Crystal; System; Method; Lowest principal value of the defect elastic dipole, q = -2, Fermi energy at the valence-band maximum (expansion positive) [eV]; Middle eigenvalue of the elastic dipole tensor, charge state -2, EF at the valence band maximum (positive for lattice expansion) [eV]; P_max(q = -2, EF = E_VBM), largest eigenvalue of the elastic dipole tensor (positive = expansion) [eV]
GaAs (gallium arsenide); gallium–copper complex (Ga_{As}–Cu_{Ga}), global-minimum configuration found for each charge state; DD-r2SCAN; -8.7; 4.5; 4.5